At the r2SCAN+rVV10 level, InZnON [Pca2$_1$, orthorhombic] shows a B$_0$ of 141 GPa. According to DFT (r2SCAN), Ti$_3$ON [Pm, monoclinic] has a G-modulus of 112 GPa and a Young's modulus of elasticity of 277 GPa. At the DFT (r2SCAN) level, ZnCuAgSiTe$_4$ [I$\bar{4}$, tetragonal] shows a phonon thermal conductivity κ$_{ph}$ in the direction where it is highest, from the Boltzmann equation with r2SCAN at 300 K of 3.01 W/(m K). According to r2SCAN, of the electrons alone, at long wavelengths, zircon-type ScAsO4 [I41/amd] has a birefringence of 0.144 and an optical refractive index of 1.960. At the hybrid DFT (HSE06) level, SnInAgS$_4$ [Imma, orthorhombic] shows an electron Fermi-surface complexity factor calculated with the HSE06 hybrid functional of 0.9, an effective mass m* of electrons along the axis of smallest mass from the HSE06 hybrid functional of 0.18 m₀, a m$_e$* (HSE06, heaviest direction) of 0.21 m₀, a minimum same-k energy spacing from the lowest conduction band to the next near the conduction band minimum in HSE06 of 0.20 eV, an assured HSE06 conduction-band complexity factor of 0.9 and an assured m*$_{DOS}$,e (HSE06) of 0.19 m₀. According to Boltzmann equation in r2SCAN, K2CdO2 [Pbcn] has a r2SCAN coherence fraction κ$_C$/(κ$_P$ + κ$_C$) at 300 K of 16.37 %, a κ$_L$,max/κ$_L$,min at 300 K (r2SCAN, BTE) of 1.76, a r2SCAN BTE phonon thermal conductivity κ$_{ph}$ in the direction of poorest heat conduction at 300 K of 1.37 W/(m K), a mode-averaged phonon linewidth normalized by frequency at 300 K with the r2SCAN meta-GGA of 5.6 % and a directionally averaged lattice thermal conductivity κ$_L$ at 300 K from the r2SCAN phonon BTE of 1.85 W/(m K). At the Meep, on r2SCAN+U with the gap of HSE06 level, CrPb$_3$O$_6$ [Cmc2$_1$, orthorhombic] shows a polarization extinction ratio (PER) of the wire grid at 248 nm of 17.3 dB and a wire-grid polarizer transmittance at 248 nm of 56 %. At the hybrid DFT (HSE06) level, Be$_2$GeSiP$_4$ [I$\bar{4}$, tetragonal] shows a computed min. direct gap of 1.93 eV. According to DFT (r2SCAN), the (001) facet of Sc$_5$CS$_4$ [I4/m, tetragonal] has a work function of 2.8 eV. At the r2SCAN, from the Fermi surface level, NiRh3 [P63/mmc] shows a direction-averaged plasma frequency of 5.63 eV. At the r2SCAN's bands fitted to HSE06's (with spin-orbit coupling) level, ordered MgSe$_{0.5}$S$_{0.5}$ [Pna2$_1$, orthorhombic] (temperature: 600, bands: hse06, carriers: electrons, doping: 19) shows a band gap used in the calculation (HSE06 with spin-orbit coupling) of 3.94 eV. At the DFT (r2SCAN) level, KRbP$_3$ [Fmmm, orthorhombic] shows a cell volume per atom of 31 Å^3/atom. According to harmonic phonons in HSE06 (as a correction to r2SCAN's), Sc6WO12 [R-3] has a ⟨ω$_{ph}$⟩ (HSE06) of 380 cm⁻¹, a HSE06 zero-point energy of 70.6 meV per atom, a lowest phonon frequency at cell-doubling wavevectors (HSE06, negative if imaginary) of 77 cm⁻¹, a maximum phonon frequency (HSE06) of 863 cm⁻¹, a per-axis RMS thermal displacement of O atoms at 0 K from HSE06 of 0.0545 Å and a HSE06-calculated mean force constant of the oxygen sublattice of 218 N/m. According to r2SCANh, orthorhombic perovskite ZrCaO$_3$ (remark: without LO-TO splitting) has a highest phonon wavenumber at q = 0 (without LO–TO splitting) of 782 cm⁻¹. According to DFT (r2SCAN), the (101) facet of Li$_2$Cs$_2$GeO$_4$ [P$\bar{1}$, triclinic] has an ionization potential (IP) of 3.8 eV. According to r2SCAN+rVV10, ZnCu$_2$GeTe$_2$Se$_2$ [C2, monoclinic] has a phonon thermal conductivity κ$_{ph}$ in the direction where it is highest, from the Boltzmann equation with r2SCAN at 300 K of 7.35 W/(m K).